First-principles data

According to HSE06 on r2SCAN geometries, a Ga atom (bonded to 4 O; 2.66 Å from the defect) at an O vacancy (charge +2; the missing O was bonded to 1 In, 2 Ga and 1 Zn; nearest metals In at 2.3 Å, Zn at 2.3 Å, Ga at 2.4 Å, Ga at 2.7 Å and Ga at 2.9 Å) in non-crystalline InGaZnO4 (remark: such values missed their lab check; a learned potential made the glass; includes a lasting rearrangement of the glass) has a C_Q(⁷¹Ga) of -16.7 MHz.